{"compound": "Ni1 Pd2", "space_group": "I4/mmm", "system": "(100) surface, film 5.4 angstroms in thickness", "method": "SevenNet-0 (machine-learned potential)", "surface energy γ [J/m^2]": 1.48}
{"compound": "Ga1 Mg4 Sn5", "space_group": "P4/mmm", "method": "r²SCAN", "density of states within about 0.2 eV of the Fermi energy [states/eV per atom]": 0.406}
{"compound": "Co4 Pd1 Se8", "space_group": "I-4m2", "system": "Zn replacing Co (Zn_Co), 1/8 substitution", "method": "PBEsol", "density of states within about 0.4 eV of the Fermi energy [states/eV per atom]": 0.606}
{"compound": "Cu4 Hf3 Si2", "space_group": "P-62m", "system": "(10-10) surface, film 21.6 angstroms in thickness", "method": "r²SCAN+SOC", "work function φ [eV]": 3.52}
{"compound": "Ga1 La1 Pd1", "space_group": "P-6m2", "system": "neutral H interstitial (H_i), 36-site supercell, all Δμ = 0 relative to the elemental phases", "method": "HSE06", "remark": "doubtful: it includes the strain energy of another functional's geometry", "energy of formation [eV]": -0.32}
{"compound": "ordered ZrS0.5Se1.5", "system": "As replacing Se (As_Se) (site 3 of 3) in a sheet, 1/18 substitution", "method": "HSE06", "remark": "doubtful: the k-mesh, or the interpolation on it, may be too coarse", "computed max. energy gap near E_F [eV]": 1.064}
{"compound": "As1 Bi1 In4 P1 Sb1", "space_group": "Pm", "method": "optPBE-vdW", "volume per atom [Å3/atom]": 33.3}
{"compound": "Be1 Mg1 Te3 Zn1", "space_group": "P3m1", "system": "(11-20) surface, film 6.4 angstroms in thickness", "method": "HISS+SOC", "computed bandgap [eV]": 2.59}
{"compound": "C4 Hf2 Nb1 V1", "space_group": "P-1", "system": "Cl replacing C (Cl_C) (next to 3 Hf, 1 Nb and 2 V), 1/16 substitution", "method": "HSE06", "density of states within about 0.4 eV of the Fermi energy [states/eV per atom]": 0.194}
{"compound": "C1 O3 Tl2", "space_group": "C2/m", "system": "(001) surface, film 12.8 angstroms in thickness", "method": "LDA", "remark": "doubtful: it includes the strain energy of another functional's geometry", "surface energy γ [J/m^2]": 0.19}
{"compound": "FeAsO4", "space_group": "C2", "system": "Mn substituting for Fe, 1 in 4", "method": "SCAN+rVV10", "remark": "doubtful: it includes the strain energy of another functional's geometry", "ΔE_sub [eV]": -0.70}
{"compound": "Au4In4Te3Se5", "space_group": "P1", "method": "PBEsol", "hole effective mass (harmonic mean over directions) [m₀]": 0.469, "AuInTe2–AuInSe2 mixing energy (I-42m endmembers as reference) [meV atom⁻¹]": 1.811}
{"compound": "TaMo3Se6Te2", "space_group": "P1", "method": "r²SCAN+rVV10", "density of states within about 0.4 eV of the Fermi energy [states/eV per atom]": 0.364}
{"compound": "K1 O3 Ru1", "space_group": "R-3m", "system": "(10-11) surface, film 8.9 angstroms in thickness", "method": "PBEsol", "density of states within about 0.2 eV of the Fermi energy [states/eV per atom]": 0.568}
{"compound": "I2 P1 Sb1 Zn2", "space_group": "Pm", "method": "HSE06+D3(BJ)", "median photon energy hν for optical transitions [eV]": 4.994}
{"compound": "Ba2 Hf1 S2 Se2", "space_group": "I4/mmm", "system": "(100) surface, film 12.3 angstroms in thickness", "method": "PET-OMat-S (machine-learned potential)", "surface energy γ [J/m^2]": 0.47}